Simulation summary

Formula, Space group, System, Functional, Remark, Result, experiment
Mg2GaPN4, Pmn21, Co on Mg's site, r²SCAN with HSE06 band edges, -, transition level above valence band (+1/0) 1.20 eV; transition level below conduction band (+1/0) 2.85 eV; transition level above valence band (0/-1) 3.54 eV; transition level below conduction band (0/-1) 0.51 eV, -
CaxSr1−xMoO4 (x = 0.25), No. 88, disordered solid solution, HSE06, -, calculated band gap with spin-orbit coupling 5.15 eV; calculated gap bowing 0.03 eV, -
wolframite-type MgMoO4, No. 13, "v_O defect, 4g (0.28, 0.39, 0.06), in the defect's most favourable growth limit", r²SCAN with HSE06 band edges, further charges may be stable, formation energy with Fermi level at valence band top (charge +2) -4.03 eV; formation energy with Fermi level at valence band top (charge +1) -1.18 eV; formation energy with Fermi level at valence band top (charge 0) 2.37 eV, -
(010) TiNb2C3 surface, No. 12, "outermost layer TiNbC2, subsurface Nb2C2", r2SCAN, -, surface energy 3.42 J/m2, -
HfZrO4, No. 7, "Ga_Hf-Al_Hf associate, alloy in an ordered configuration", r2SCAN, some electrons of Al_Hf–Ga_Hf(-4) may be the host's own; Al_Hf–Ga_Hf(-4) may not be converged; some electrons of Ga_Hf(-3) may be the host's own; the host may rearrange around Ga_Hf(-3), binding energy (positive if they attract) (Al_Hf(-1) + Ga_Hf(-3) → Al_Hf–Ga_Hf(-4)) 0.32 eV, -
(101) distorted infinite-layer CaFeO2 surface, -, "outermost layer O, subsurface Fe", r²SCAN+U, -, outer atoms move out from slab middle (O) -0.29 Å, -
(101) RbHg2 surface, No. 74, "outermost layer 2 Hg, subsurface Rb", r2SCAN, -, work function 3.12 eV, -
(101) La2SbN surface, No. 129, "outermost layer Sb, subsurface La", r²SCAN+rVV10, -, surface energy 1.20 J/m2, -
(10-10) GeSi3O8 surface, No. 154, "outermost layer a half layer of Si, subsurface 2 O, from the bulk band edges", HSE06, -, electron affinity 2.18 eV, -
LuYO2(O2), No. 8, "(100)-oriented surface, outermost layer O, subsurface O and Lu, from the bulk band edges", HSE06, -, ionization energy 7.29 eV, -
Bi2Te1.133Se1.867, No. 166, disordered solid solution, r²SCAN+rVV10, -, mean nearest neighbour distances (Bi–Te) 3.13 Å; mean nearest neighbour distances (Bi–Se) 2.98 Å, -
(131) Sc6N5 surface, No. 12, "outermost layer Sc6N5, subsurface Sc6N5", r2SCAN, -, surface energy 1.37 J/m2, -
(0001) CaZn2N2 surface, No. 164, "outermost layer Zn, subsurface N, from the bulk band edges", r2SCAN, -, electron affinity 2.81 eV, -
kesterite Cu2ZnSnS4, -, "Pm_Cu defect, 2c site (0, 0.5, 0.25), most favorable growth conditions for this defect", r²SCAN with HSE06 band edges, further charges may be stable, formation energy with Fermi level at valence band top (charge +2) 1.33 eV; formation energy with Fermi level at valence band top (charge 0) 3.29 eV; formation energy with Fermi level at valence band top (charge -1) 5.06 eV; formation energy with Fermi level at valence band top (charge -2) 6.52 eV, -
Ag3NbS4, No. 215, F_S defect, r²SCAN+rVV10 with HSE06 band edges, -, unpaired electrons (charge +1) 0.00; unpaired electrons (charge 0) 1; unpaired electrons (charge -1) 0.00, -
SrY2Si3O10, P-1, "Zr on Y's site, site 2i at 0.34 0.24 0.69", r²SCAN with HSE06 band edges, -, zero phonon line (hole capture at charge 0) 5.49 eV; relaxation energy (hole capture at charge 0) 1.19 eV; mean phonon energy (hole capture at charge 0) 78 meV; lower bound on the Huang Rhys factor (hole capture at charge 0) 15.2; classical barrier to nonradiative capture (hole capture at charge 0) 3.89 eV; emission peak if radiative (hole capture at charge 0) 4.30 eV, -
SiSe2, No. 14, "v_Si defect, lattice site 4e (0.36, 0.2, 0.36), growth environment where the defect forms most readily", r²SCAN+rVV10 with HSE06 band edges, further charges may be stable, formation energy with Fermi level at valence band top (charge -4) 12.62 eV, -
(010) Ta2VC2 surface, No. 12, "outermost layer Ta2VC2, subsurface Ta2VC2", r2SCAN, -, outer atoms move out from slab middle (Ta) -0.12 Å; outer atoms move out from slab middle (C) 0.10 Å; outer atoms move out from slab middle (V) -0.11 Å, -
TiGeTe6, No. 12, "v_Ge defect, growth conditions giving the lowest defect formation energy", r²SCAN+rVV10 with HSE06 band edges, further charges may be stable, formation energy with Fermi level at valence band top (charge -2) 1.46 eV, -
(010) AgAsS surface, No. 62, "outermost layer a half layer of AgAsS, subsurface AgAsS, from the bulk band edges", r2SCAN, -, ionization energy 4.70 eV, -
GeAsP, No. 1, -, HSE06, -, calculated layer band gap 2.02 eV, -
ZnAl2O4 spinel, -, v_Zn defect, HSE06, -, zero phonon line (electron capture at charge -1) 4.33 eV; relaxation energy (electron capture at charge -1) 1.29 eV; mean phonon energy (electron capture at charge -1) 78 meV; lower bound on the Huang Rhys factor (electron capture at charge -1) 16.5; classical barrier to nonradiative capture (electron capture at charge -1) 1.79 eV; emission peak if radiative (electron capture at charge -1) 3.04 eV, -
BiRhS, No. 198, "Br_S defect, growth conditions giving the lowest defect formation energy", r²SCAN with HSE06 band edges, further charges may be stable, formation energy with Fermi level in mid gap 0.83 eV, -
BaAl2Si3O4N4, Cmc21, "(130) surface, ending in AlON2 over Si", r2SCAN, -, surface energy 1.72 J/m2, -
GaAs, -, Sn_Ga-As_Ga associate, HSE06, -, binding energy (positive if they attract) (As_Ga(+2) + Sn_Ga(+1) → As_Ga–Sn_Ga(+3)) -0.53 eV; binding energy (positive if they attract) (As_Ga(+1) + Sn_Ga(+1) → As_Ga–Sn_Ga(+2)) -0.28 eV; binding energy (positive if they attract) (As_Ga(0) + Sn_Ga(+1) → As_Ga–Sn_Ga(+1)) -0.01 eV; binding energy (positive if they attract) (As_Ga(0) + Sn_Ga(+1) + e⁻ → As_Ga–Sn_Ga(0)) 0.01 eV, -
BaCu2GeS4, No. 152, "F_S defect, 6c site (0.05, 0.53, 0.05), most favorable growth conditions for this defect", r²SCAN with HSE06 band edges, -, formation energy with Fermi level in mid gap 1.79 eV, -
(011) β-CaP2O6 surface, -, "outermost layer O, subsurface O (out of CaO), Ca, Ca (out of CaO), PO3, 2 O, P and 3 O", r2SCAN, -, outer atoms move out from slab middle (O) 0.04 Å, -
(331) antifluorite K2Te surface, -, "outermost layer K, subsurface Te", r²SCAN+rVV10, -, calculated gap at face 2.12 eV, -
ZnGa2O4, Imma, -, r2SCAN, -, energy above hull 57 meV/atom; cohesive energy 4.60 eV/atom; density 6.22 g/cm³, ZnGa2O4 (Fd-3m): density = 6.1544 g/cm³
Ga4Sb3As, No. 121, "v_Sb defect, crystallographic site 4d, (x, y, z) = (0, 0.5, 0.25)", r²SCAN+rVV10 with HSE06 band edges, -, transition level above valence band (+1/-1) 0.20 eV; transition level below conduction band (+1/-1) 0.67 eV, -
cation-ordered wurtzite Zn3WN4, -, self-localized hole, r2SCAN, no self-trapped carrier was found, trapping energy 0.00 eV, -
ErPO4, I41/amd, C on O's site, HSE06, further charges may be stable; 4f levels left out, transition level above valence band (+4/+2) 1.53 eV; transition level below conduction band (+4/+2) 6.56 eV; transition level above valence band (+2/+1) 1.89 eV; transition level below conduction band (+2/+1) 6.19 eV; transition level above valence band (+1/0) 2.51 eV; transition level below conduction band (+1/0) 5.57 eV, -